Formula; Symmetry; System; Method; Remark; Formation enthalpy [eV per atom]
Zn2PF; P-6m2; -; PBE+D3(BJ); -; -0.83
Zr2CN; P4mm; -; RPBE; doubtful: it includes the strain energy of another functional's geometry; -1.29
PtSnWTe6; P3m1; -; rev-vdW-DF2; -; -0.04
CsGaBrF2; Imm2; -; GGA-PBE; -; -2.09
HfRu2NiSi4; Pm; -; PET-OMat-S (machine-learned potential); -; -0.44
Ru2Pd5Ge2Si2; P3m1; -; LAK; doubtful: it includes the strain energy of another functional's geometry; -0.20
Mg4S2SeTe; Imma; Imma order with 62% unlike pairs; GGA-PBE; -; -1.21
ZrNbPt2; Amm2; -; rSCAN; doubtful: it includes the strain energy of another functional's geometry; -0.82
In5AlN4As2; Cm; -; DFT-LDA; doubtful: it includes the strain energy of another functional's geometry; -0.16
Sc2InGaO6; Cm; -; GGA-PBE; -; -2.52
MnFeNi6; P4/mmm; -; r2SCAN meta-GGA; doubtful: it includes the strain energy of another functional's geometry; -0.15
Mg10InPb; P-62m; -; LAK; doubtful: it includes the strain energy of another functional's geometry; 0.00
Pd6Si2Ge; P-6; -; vdW-DF-cx; doubtful: it includes the strain energy of another functional's geometry; -0.65
ordered Hf0.25Zr0.75Se2; P-42m; -; SevenNet-0+D3(BJ) (machine-learned potential); -; -1.22
Zr2InS3; P-3m1; -; GGA-PBEsol; doubtful: it includes the strain energy of another functional's geometry; -1.31
NbSn2STe4Se; -; atomically thin sheet; revPBE; doubtful: it includes the strain energy of another functional's geometry; -0.29